Calculated properties

trigonal Bi₂Se [#164] by r²SCAN+rVV10 => density 8.85 g/cm³, energy above competing phases 58 meV/atom, cohesive energy 2.76 eV/atom, states at Fermi level 0.47 per eV per atom
monoclinic Ga₂Si₂O₇ [#12] by HSE06 => calculated band gap 5.74 eV